UCuGe (space group P6̄m2, #187)
functional: DFT-r2SCAN
plasma frequency: 2.18 eV
rms Fermi velocity: 2.25 ×10⁵ m/s
resistivity times mean free path: 25.3 ×10⁻¹⁶ Ω m²
lowest plasma frequency: 1.98 eV
highest plasma frequency: 2.27 eV
resistivity times mean free path along best axis: 22.7 ×10⁻¹⁶ Ω m²

BaAg₂GaTe₄ (space group I4̄2m, #121)
functional: r²SCAN+rVV10
plasma frequency: 1.96 eV
rms Fermi velocity: 3.20 ×10⁵ m/s
resistivity times mean free path: 48.1 ×10⁻¹⁶ Ω m²
lowest plasma frequency: 1.47 eV
highest plasma frequency: 2.16 eV
resistivity times mean free path along best axis: 40.9 ×10⁻¹⁶ Ω m²

Li₃Sc₂HfS₆ (space group C2/m, #12)
functional: DFT-r2SCAN
plasma frequency: 2.62 eV
rms Fermi velocity: 3.91 ×10⁵ m/s
resistivity times mean free path: 30.0 ×10⁻¹⁶ Ω m²
lowest plasma frequency: 1.74 eV
highest plasma frequency: 2.99 eV
resistivity times mean free path along best axis: 24.0 ×10⁻¹⁶ Ω m²

D022 VPt₃ (space group I4/mmm, #139)
functional: DFT-r2SCAN
plasma frequency: 4.54 eV
rms Fermi velocity: 3.93 ×10⁵ m/s
resistivity times mean free path: 10.2 ×10⁻¹⁶ Ω m²
lowest plasma frequency: 3.95 eV
highest plasma frequency: 4.81 eV
resistivity times mean free path along best axis: 9.09 ×10⁻¹⁶ Ω m²

La₄MgRu (space group F4̄3m, #216)
functional: DFT-r2SCAN
plasma frequency: 1.14 eV
rms Fermi velocity: 1.30 ×10⁵ m/s
resistivity times mean free path: 56.4 ×10⁻¹⁶ Ω m²

TiNi2Au (space group Pmmn)
functional: DFT-r2SCAN
plasma frequency: 3.73 eV
rms Fermi velocity: 3.61 ×10⁵ m/s
resistivity times mean free path: 13.5 ×10⁻¹⁶ Ω m²
lowest plasma frequency: 3.04 eV
highest plasma frequency: 4.09 eV
resistivity times mean free path along best axis: 10.6 ×10⁻¹⁶ Ω m²

Er3CoSi3 (space group C2/m)
functional: DFT-r2SCAN
plasma frequency: 1.45 eV
rms Fermi velocity: 1.56 ×10⁵ m/s
resistivity times mean free path: 44.1 ×10⁻¹⁶ Ω m²
lowest plasma frequency: 1.29 eV
highest plasma frequency: 1.58 eV
resistivity times mean free path along best axis: 38.6 ×10⁻¹⁶ Ω m²

Rh₂VGe (space group I4/mmm, #139)
functional: DFT-r2SCAN
plasma frequency: 3.23 eV
rms Fermi velocity: 3.84 ×10⁵ m/s
resistivity times mean free path: 20.9 ×10⁻¹⁶ Ω m²
lowest plasma frequency: 2.20 eV
highest plasma frequency: 4.65 eV
resistivity times mean free path along best axis: 12.0 ×10⁻¹⁶ Ω m²

MgGa₅O₈ (space group F4̄3m, #216)
functional: DFT-r2SCAN
plasma frequency: 2.84 eV
rms Fermi velocity: 6.11 ×10⁵ m/s
resistivity times mean free path: 38.2 ×10⁻¹⁶ Ω m²

Rh3Zn5 (space group I4/mmm)
functional: DFT-r2SCAN
plasma frequency: 5.47 eV
rms Fermi velocity: 7.99 ×10⁵ m/s
resistivity times mean free path: 13.6 ×10⁻¹⁶ Ω m²
lowest plasma frequency: 4.67 eV
highest plasma frequency: 5.82 eV
resistivity times mean free path along best axis: 11.7 ×10⁻¹⁶ Ω m²

Co₄Ni₂Pd₃ (space group C2/m, #12)
functional: DFT-r2SCAN
plasma frequency: 5.17 eV
rms Fermi velocity: 4.22 ×10⁵ m/s
resistivity times mean free path: 10.9 ×10⁻¹⁶ Ω m²
lowest plasma frequency: 4.72 eV
highest plasma frequency: 5.69 eV
resistivity times mean free path along best axis: 9.16 ×10⁻¹⁶ Ω m²

Ca2CuP2 (space group C2/m)
functional: DFT-r2SCAN
plasma frequency: 0.78 eV
rms Fermi velocity: 2.45 ×10⁵ m/s
resistivity times mean free path: 247 ×10⁻¹⁶ Ω m²
lowest plasma frequency: 0.56 eV
highest plasma frequency: 1.05 eV
resistivity times mean free path along best axis: 170 ×10⁻¹⁶ Ω m²